Calculated properties

Compound & Space group & Case & experiment & Theory & Remark & Result \\
\hline
6H-silicon carbide & - & [1$\bar{1}$00], [11$\bar{2}$0] shear strain component = +1.5% & unstrained SiC (6H, P63mc): hole mass 1 m_e (single overall value) & GFN1-xTB (tight binding) & - & hole mass (harmonic mean over directions) 1.043 m_e; energy relative to the unstrained cell 1.085 meV/atom; shear stress 2.053 GPa \\
C$_{2}$N$_{2}$S$_{2}$Se & No. 62 & - & - & N12 & - & hole mass (harmonic mean over directions) 2.614 m_e \\
lead tetroxide & No. 55 & +1% axial strain along [100] at fixed cross-section & - & DFT-PBEsol & - & hole mass (harmonic mean over directions) 0.460 m_e; energy relative to the unstrained cell 0.301 meV/atom; uniaxial stress, positive in tension 0.558 GPa \\
C$_{14}$H$_{16}$Cl$_{2}$N$_{2}$O$_{6}$ & No. 2 & -2.4% (100) biaxial strain & - & r2SCAN+D3(BJ) & - & hole mass (harmonic mean over directions) 4.491 m_e \\
Hf2PtSe4Te2 & Cm & - & - & r2SCAN+rVV10 & - & hole mass (harmonic mean over directions) 0.387 m_e \\
Ca3SnO5 & I4/mcm & - & - & MVS & - & hole mass (harmonic mean over directions) 2.014 m_e \\
carbon oxysulfide & No. 160 & +1% (10$\bar{1}$0) biaxial strain & - & r2SCAN+D3(BJ) & doubtful & hole mass (harmonic mean over directions) 3.602 m_e \\
C$_{12}$H$_{16}$NiO$_{2}$Se$_{8}$ & No. 2 & fixed C$_{12}$H$_{16}$NiO$_{2}$S$_{8}$ cell & - & rVV10 & doubtful & hole mass (harmonic mean over directions) 1.973 m_e \\
Cs$_{2}$Li$_{2}$NiPdSe$_{4}$ & No. 25 & - & - & r2SCAN+rVV10 & doubtful & hole mass (harmonic mean over directions) 1.852 m_e \\
Cd$_{5}$HgS$_{5}$Se & No. 8 & - & - & DFT-r2SCAN & - & hole mass (harmonic mean over directions) 0.340 m_e \\
yttrium(III) iodide & - & atomically thin sheet & - & DFT-PBEsol & - & hole mass (harmonic mean over directions) 0.675 m_e \\
C$_{14}$H$_{6}$Mn$_{2}$O$_{6}$ & No. 2 & external pressure of 3 GPa & - & LDA+U & doubtful & hole mass (harmonic mean over directions) 7.407 m_e \\
Ge$_{2}$InLaO$_{7}$ & No. 12 & - & - & DFT-PBEsol & doubtful & hole mass (harmonic mean over directions) 2.738 m_e \\
silver aluminum disulfide & No. 166 & - & - & PBEsol+U & - & hole mass (harmonic mean over directions) 0.637 m_e \\
CsNa$_{2}$OSe$_{3}$Ta & No. 8 & - & - & mTASK & - & hole mass (harmonic mean over directions) 1.553 m_e \\
C$_{2}$H$_{5}$N$_{11}$O$_{2}$ & No. 2 & - & - & DFT (LDA) & doubtful & hole mass (harmonic mean over directions) 7.527 m_e \\